Calculated properties

Task: estimate the r²SCAN+rVV10 result for C12H8IN3 (P-1).
Answer: gap slope with pressure 42.7 meV/GPa, calculated gap slope with log volume -0.54 eV, calculated least direct gap slope with log volume -0.59 eV and hydrostatic bulk modulus 12.6 GPa

Q: What does r2SCAN give for Bi4Pd4Zr3 (I-42m)?
A: The gap slope with pressure is 17.3 meV/GPa, the calculated gap slope with log volume is -1.72 eV, the calculated least direct gap slope with log volume is -1.78 eV and the hydrostatic bulk modulus is 99.8 GPa.

Q: What does r²SCAN+rVV10 give for C15H17N3O (P-1)?
A: The gap slope with pressure is -50.3 meV/GPa, the calculated gap slope with log volume is 0.65 eV, the calculated least direct gap slope with log volume is 0.36 eV and the hydrostatic bulk modulus is 12.9 GPa.

Task: estimate the r²SCAN+U result for AlCrNbO6 (P42nm).
Answer: gap slope with pressure 6.0 meV/GPa, calculated gap slope with log volume -1.42 eV, calculated least direct gap slope with log volume -1.65 eV, log moment slope with log volume 0.80 and hydrostatic bulk modulus 239 GPa

Task: estimate the r²SCAN+U result for Fe2O5Zr (Cmcm).
Answer: gap slope with pressure 7.3 meV/GPa, calculated gap slope with log volume -1.22 eV, calculated least direct gap slope with log volume -0.45 eV, log moment slope with log volume 0.11 and hydrostatic bulk modulus 169 GPa

Task: estimate the r²SCAN+U result for manganese antimonate (P321).
Answer: gap slope with pressure 0.6 meV/GPa, calculated gap slope with log volume -0.09 eV, calculated least direct gap slope with log volume -0.09 eV, log moment slope with log volume 0.04 and hydrostatic bulk modulus 156 GPa

Q: What does r²SCAN+rVV10 give for C14H12N4PbS2 (Pc)?
A: The gap slope with pressure is -110 meV/GPa, the calculated gap slope with log volume is 1.30 eV, the calculated least direct gap slope with log volume is 0.89 eV and the hydrostatic bulk modulus is 11.8 GPa.

Q: What does r²SCAN+U give for FFeO3Se (P2_1/c)?
A: The gap slope with pressure is 7.7 meV/GPa, the calculated gap slope with log volume is -0.50 eV, the log moment slope with log volume is 0.02 and the hydrostatic bulk modulus is 64.0 GPa.

Q: What does r²SCAN+rVV10 give for C10H8ClN3O2Zn (P-1)?
A: The gap slope with pressure is -88.4 meV/GPa, the calculated gap slope with log volume is 1.29 eV, the calculated least direct gap slope with log volume is 1.31 eV and the hydrostatic bulk modulus is 14.6 GPa.

Task: estimate the r²SCAN+rVV10 result for HSi (P-3m1).
Answer: gap slope with pressure -99.3 meV/GPa, calculated gap slope with log volume 1.19 eV, calculated least direct gap slope with log volume 2.01 eV and hydrostatic bulk modulus 11.9 GPa

Q: What does r²SCAN+U+rVV10 give for Cl17PW6 (C2)?
A: The gap slope with pressure is 47.3 meV/GPa, the calculated gap slope with log volume is -0.78 eV, the calculated least direct gap slope with log volume is -0.77 eV, the log moment slope with log volume is 0.55 and the hydrostatic bulk modulus is 16.5 GPa.

Q: What does r2SCAN give for lead titanate (C2/c)?
A: The gap slope with pressure is -23.4 meV/GPa, the calculated gap slope with log volume is 0.83 eV, the calculated least direct gap slope with log volume is 1.95 eV and the hydrostatic bulk modulus is 35.5 GPa.
Experiment gives PbTiO3 (tetragonal perovskite, P4mm) a bulk modulus of 85.7 GPa (X-ray diffraction).

Task: estimate the r2SCAN result for O4Se4TiY4 (C2/m).
Answer: gap slope with pressure 8.9 meV/GPa, calculated gap slope with log volume -0.71 eV and hydrostatic bulk modulus 80.0 GPa

Q: What does r²SCAN+U give for Ba3Mn2Ge4O14 (C2)?
A: The gap slope with pressure is 10.4 meV/GPa, the calculated gap slope with log volume is -0.96 eV, the calculated least direct gap slope with log volume is -0.89 eV, the log moment slope with log volume is 0.12 and the hydrostatic bulk modulus is 92.6 GPa.

Task: estimate the r²SCAN+rVV10 result for KHo2CuSe4 (Cmcm) (remark: 4f levels left out).
Answer: gap slope with pressure -35.5 meV/GPa, calculated gap slope with log volume 1.88 eV, calculated least direct gap slope with log volume 1.26 eV and hydrostatic bulk modulus 53.0 GPa

Q: What does r²SCAN+rVV10 give for Bi10Ca2O17 (P1)?
A: The gap slope with pressure is -93.7 meV/GPa, the calculated gap slope with log volume is 3.56 eV and the hydrostatic bulk modulus is 38.0 GPa.